Calculations on SiI3CH3 on the silicon-terminated PtSi(011) surface, Miller index referred to axes b < a < c with detailed balance with unit sticking on r²SCAN+rVV10//rev-vdW-DF2 (remark: the same calculation in rev-vdW-DF2 missed its lab check on binding energies) yield a lg(k_des/s⁻¹) at T = 200 °C of 10.0, a lg(k_des/s⁻¹) at T = 300 °C of 11.2 and a lg(k_des/s⁻¹) at T = 400 °C of 12.0.
With detailed balance with unit sticking on rev-vdW-DF2, we obtain for CH3Cl adsorbed on the Al-terminated RuAl(100) surface (remark: this method missed its lab check on binding energies) a lg(k_des/s⁻¹) at T = 200 °C of 11.1, a lg(k_des/s⁻¹) at T = 300 °C of 11.6 and a lg(k_des/s⁻¹) at T = 400 °C of 11.9.
Calculations on CpH adsorbed on N-terminated ε-TaN(10-11) with detailed balance with unit sticking on RPBE//rev-vdW-DF2 (remark: the same calculation in rev-vdW-DF2 missed its lab check on binding energies) yield a lg(k_des/s⁻¹) at T = 200 °C of 5.9, a lg(k_des/s⁻¹) at T = 300 °C of 8.1 and a lg(k_des/s⁻¹) at T = 400 °C of 9.6.
Calculations on adsorbed (CH3)3CNH2 on Si-terminated tetragonal WSi2(112) with detailed balance with unit sticking on optB88-vdW//rev-vdW-DF2 (remark: the same calculation in rev-vdW-DF2 missed its lab check on binding energies) yield a lg(k_des/s⁻¹) at T = 200 °C of 2.9, a lg(k_des/s⁻¹) at T = 300 °C of 5.4 and a lg(k_des/s⁻¹) at T = 400 °C of 7.1.
Calculations on adsorbed Al(CH3)BrCl on the Al-terminated γ-TiAl(110) surface with detailed balance with unit sticking on optB88-vdW//rev-vdW-DF2 (remark: the same calculation in rev-vdW-DF2 missed its lab check on binding energies) yield a lg(k_des/s⁻¹) at T = 200 °C of -0.6, a lg(k_des/s⁻¹) at T = 300 °C of 2.5 and a lg(k_des/s⁻¹) at T = 400 °C of 4.6.
With detailed balance with unit sticking on rev-vdW-DF2, we obtain for SiClF3 adsorbed on Si-terminated tetragonal MoSi2(112) (remark: this method missed its lab check on binding energies) a lg(k_des/s⁻¹) at T = 200 °C of 13.2, a lg(k_des/s⁻¹) at T = 300 °C of 13.5 and a lg(k_des/s⁻¹) at T = 400 °C of 13.7.
Calculations on HCl adsorbed on the Al-terminated Al3Ti(110) surface with detailed balance with unit sticking on optB88-vdW//rev-vdW-DF2 (remark: the same calculation in rev-vdW-DF2 missed its lab check on binding energies) yield a lg(k_des/s⁻¹) at T = 200 °C of 11.0, a lg(k_des/s⁻¹) at T = 300 °C of 11.4 and a lg(k_des/s⁻¹) at T = 400 °C of 11.7.
With detailed balance with unit sticking on r²SCAN+rVV10//rev-vdW-DF2, we obtain for CO adsorbed on the Si-terminated Mo5Si3(110) surface (remark: the same calculation in rev-vdW-DF2 missed its lab check on binding energies) a lg(k_des/s⁻¹) at T = 200 °C of -1.8, a lg(k_des/s⁻¹) at T = 300 °C of 1.2 and a lg(k_des/s⁻¹) at T = 400 °C of 3.3.
Calculations on Cu(hfac)(cod) adsorbed on Cu(111) (cod: 1,5-cyclooctadiene, hfac: hexafluoroacetylacetonate) with detailed balance with unit sticking on r²SCAN+rVV10//rev-vdW-DF2 (remark: the same calculation in rev-vdW-DF2 missed its lab check on binding energies; some starts fell apart, so it may be short-lived) yield a lg(k_des/s⁻¹) at T = 200 °C of 3.2, a lg(k_des/s⁻¹) at T = 300 °C of 5.7 and a lg(k_des/s⁻¹) at T = 400 °C of 7.5.
Calculations on atomic I adsorbed on Si-terminated C54-TiSi2(111) with detailed balance with unit sticking on optB88-vdW//rev-vdW-DF2 (remark: the same calculation in rev-vdW-DF2 missed its lab check on binding energies) yield a lg(k_des/s⁻¹) at T = 200 °C of -11.7, a lg(k_des/s⁻¹) at T = 300 °C of -7.3 and a lg(k_des/s⁻¹) at T = 400 °C of -4.2.
With detailed balance with unit sticking on r²SCAN+rVV10//rev-vdW-DF2, we obtain for Al(iPr-amd)Cl2 adsorbed on Al/Ni-terminated NiAl(110) (iPr-amd: N,N'-diisopropylacetamidinate) (remark: the same calculation in rev-vdW-DF2 missed its lab check on binding energies) a lg(k_des/s⁻¹) at T = 200 °C of 7.7, a lg(k_des/s⁻¹) at T = 300 °C of 9.8 and a lg(k_des/s⁻¹) at T = 400 °C of 11.3.
Calculations on CoCp(CO)2 adsorbed on Al/Co-terminated CoAl(110) with detailed balance with unit sticking on r²SCAN+rVV10//rev-vdW-DF2 (remark: the same calculation in rev-vdW-DF2 missed its lab check on binding energies; the program warned about an electronic state; the slab's lower magnetic state isn't used) yield a lg(k_des/s⁻¹) at T = 200 °C of -15.3, a lg(k_des/s⁻¹) at T = 300 °C of -9.4 and a lg(k_des/s⁻¹) at T = 400 °C of -5.3.
With detailed balance with unit sticking on rev-vdW-DF2, we obtain for Ru(10-11) with adsorbed SiH3OC(CH3)(CHC(CH3)(O)) (remark: this method missed its lab check on binding energies; a lower, chelated state may have been missed; some starts fell apart, so it may be short-lived) a lg(k_des/s⁻¹) at T = 200 °C of 5.8, a lg(k_des/s⁻¹) at T = 300 °C of 7.8 and a lg(k_des/s⁻¹) at T = 400 °C of 9.2.
Calculations on N2 on Co(0001) with detailed balance with unit sticking on r²SCAN+rVV10//rev-vdW-DF2 (remark: the same calculation in rev-vdW-DF2 missed its lab check on binding energies) yield a lg(k_des/s⁻¹) at T = 200 °C of 9.5, a lg(k_des/s⁻¹) at T = 300 °C of 10.5 and a lg(k_des/s⁻¹) at T = 400 °C of 11.1.
With detailed balance with unit sticking on rev-vdW-DF2, we obtain for BBr3 on Mo(110) (remark: this method missed its lab check on binding energies; some starts fell apart, so it may be short-lived) a lg(k_des/s⁻¹) at T = 200 °C of 8.2, a lg(k_des/s⁻¹) at T = 300 °C of 9.5 and a lg(k_des/s⁻¹) at T = 400 °C of 10.5.
With detailed balance with unit sticking on optB88-vdW//rev-vdW-DF2, we obtain for atomic I adsorbed on Mo/N-terminated β-Mo2N(001) (remark: the same calculation in rev-vdW-DF2 missed its lab check on binding energies) a lg(k_des/s⁻¹) at T = 200 °C of -26.0, a lg(k_des/s⁻¹) at T = 300 °C of -19.0 and a lg(k_des/s⁻¹) at T = 400 °C of -14.1.